Computed values

| Formula | Space group | Functional | Remark | Heat of formation [eV per atom] |
|---|---|---|---|---|
| tetragonal ZrTaRh2 | P4/mmm, tetragonal | DFT-PBEsol | - | -0.58 |
| rhombohedral Sc2CdO4 | R3m, rhombohedral | DFT-r2SCAN | - | -2.99 |
| trigonal NaLi2YSb2 | P-3m1, trigonal | DFT-r2SCAN | - | -0.95 |
| MgNi2B2 | I4/mmm | r2SCAN+rVV10 | - | -0.26 |
| Cd7S2Se2Te3 | C2/m | DFT-r2SCAN | - | -0.54 |
| cubic Pd4Al3In5 | P-43m, cubic | DFT (LDA) | - | -0.47 |
| tetragonal Ti2ZnGa | P4/mmm, tetragonal | DFT-HSE06 | - | -0.36 |
| Y6In2GaP3 | C2/m | DFT-HSE06 | - | -1.17 |
| rhombohedral SbLaO3 | R3m, rhombohedral | vdW-DF-cx | - | -2.37 |
| orthorhombic Pb2Sn2S3Te | Pmmm, orthorhombic | mBEEF | - | -0.37 |
| orthorhombic Hg4SSe2Te | Pmm2, orthorhombic | DFT (LDA) | - | -0.20 |
| orthorhombic BaSc2Te4 | Cccm, orthorhombic | PET-OMAD-S (machine-learned potential) | - | -1.21 |
| tetragonal NbAuAl | I4mm, tetragonal | DFT-PBEsol | - | -0.33 |
| orthorhombic Ta3NbMn2 | Fmm2, orthorhombic | DFT-HSE06 | doubtful: it relaxed to a cell whose proportions differ from the given one's by over 8% | 0.58 |
| trigonal Nb2Ta2CN3 | P3m1, trigonal | DFT-HSE06 | doubtful: it includes the strain energy of another functional's geometry | -0.92 |
| Ag2Ga2STe3 | C2 | WC | - | -0.25 |
| orthorhombic CoBiSe | Pmn21, orthorhombic | DFT-HSE06 | - | -0.15 |
| monoclinic Si5C2Ge3 | Cm, monoclinic | DFT-r2SCAN | - | 0.16 |
| orthorhombic Sc2B3N5 | Imm2, orthorhombic | DFT-r2SCAN | - | -1.17 |
| monoclinic InGa3As3P | Pm, monoclinic | PET-OMat-S (machine-learned potential) | - | -0.31 |
| trigonal MgCa2F6 | P-31m, trigonal | r2SCAN+rVV10 | - | -4.00 |
| KICl2 | R-3m | DFT-PBEsol | - | -1.16 |
| monoclinic TlLiCa3O4 | Cm, monoclinic | MACE-MPA-0 (machine-learned potential) | - | -2.33 |
| tetragonal Ti4Zn3Hg | I4/mmm, tetragonal | DFT-PBEsol | - | -0.18 |